Simulation summary

An O atom (neighbours Ga at 1.96 Å (which has 3 O), Ga at 2.04 Å (5 O), In at 2.16 Å (5 O), Zn at 2.32 Å (5 O), Zn at 2.47 Å (4 O); 2.73 Å from the defect) at an O vacancy holding one H (charge 0; as H on metal; the missing O was bonded to 3 In and 1 Zn; nearest metals Zn at 1.8 Å, In at 2.2 Å, In at 2.4 Å, In at 2.6 Å and Zn at 3.0 Å) in am-InGaZnO4 was studied in LAK on r2SCAN geometries (remark: not checked against measurements; a learned potential made the glass; it may ionize in a larger cell; this form is never the stable one in HSE06), where its oxygen-17 isotropic hyperfine coupling (HFC) equals -88.0 MHz, its ¹⁷O hyperfine coupling A_xx (smallest-magnitude principal value) equals -79.0 MHz, its intermediate-magnitude principal component of the oxygen-17 hyperfine interaction equals -79.0 MHz and its principal ¹⁷O HFCC (largest in magnitude) equals -107 MHz.